DFT results

r²SCAN+U+rVV10 predicts that Cs2CuHgBr6 (I4/mmm) has a largest on-site spin moment (sphere-integrated) of 0.42 μ_B.
r²SCAN+U+rVV10 gives CsMnIn2Br5 (I4/mcm) a largest on-site spin moment (sphere-integrated) of 4.40 μ_B.
r²SCAN predicts that Sc5VN6 (C2/m) has a largest on-site spin moment (sphere-integrated) of 1.27 μ_B.
r²SCAN+U gives Sr2NpHfO6 (C2/m) a largest on-site spin moment (sphere-integrated) of 2.60 μ_B.